reaction Ir(MeCp)(chd)* → Ir(chd)* + (MeCp)* on Ir(100), chd: 1,3-cyclohexadiene
functional: rev-vdW-DF2
length of the breaking Ir-C bond in the transition state: 3.27 angstrom
absolute value of the transition-state imaginary frequency, frozen slab: 43 cm^-1
net atomic Bader charges summed over the adsorbate in the transition state: 0.15 e
ΔE_ZPE‡ for the forward reaction: -0.02 eV